Calculated properties

* ScSiBi4 (space group P-1): r2SCAN+rVV10 ΔHf -0.2 eV atom⁻¹
* Ta4MnFe (space group P4/nmm): r2SCAN cell volume per atom 16 Å^3/atom